First-principles data

compound; system; method; remark; result
(Lu, F) co-doped rutile TiO2 with 1 Lu replacing Ti and 1 F replacing O in 16 formula units; space group Cm, lowest-energy configuration sampled, fully relaxed at zero pressure; DFT (PBEsol); "not checked against measurements; the rutile cell can't hold a distortion that may lower it"; "softest optical mode frequency at Γ (48 atoms per cell, LO-TO splitting not included) 22 cm⁻¹; max. optical phonon freq. at Γ (48-atom cell, no NAC) 809 cm⁻¹"
BaTiO3-based perovskite alloy with 1 La on the Ba sublattice and 1 Al on the Ti sublattice per 8 formula units; single stress-free SQS cell, R3m; DFT (PBEsol); not checked against measurements; "softest optical mode frequency at Γ (40 atoms per cell, LO-TO splitting not included) 78 cm⁻¹; max. optical phonon freq. at Γ (40-atom cell, no NAC) 778 cm⁻¹"
perovskite BaZrO3 with 1 Zr for Ba and 1 Ba vacancy in 8 formula units; lowest arrangement found, stress-free, space group Pmm2; DFT (PBEsol); not checked against measurements; "softest optical mode frequency at Γ (39 atoms per cell, LO-TO splitting not included) 62 cm⁻¹; max. optical phonon freq. at Γ (39-atom cell, no NAC) 784 cm⁻¹"
Ruddlesden-Popper phase Ca5Sn4O13; stress-free, space group Cmc21; DFT (PBEsol); not checked against measurements; "softest optical mode frequency at Γ (44 atoms per cell, LO-TO splitting not included) 63 cm⁻¹; max. optical phonon freq. at Γ (44-atom cell, no NAC) 686 cm⁻¹"
Ruddlesden-Popper phase Ba4Ti3O10; (001) growth plane, 0% equibiaxial in-plane strain, Fmm2; DFT (PBEsol); not checked against measurements; "softest optical mode frequency at Γ (34 atoms per cell, LO-TO splitting not included) 62 cm⁻¹; max. optical phonon freq. at Γ (34-atom cell, no NAC) 755 cm⁻¹"
BaTiO3-based perovskite alloy with 1 Ta on the Ti sublattice and 1 N on the O sublattice per 8 formula units; space group Cm, lowest-energy configuration sampled, fully relaxed at zero pressure; DFT (PBEsol); not checked against measurements; "softest optical mode frequency at Γ (40 atoms per cell, LO-TO splitting not included) 96 cm⁻¹; max. optical phonon freq. at Γ (40-atom cell, no NAC) 863 cm⁻¹"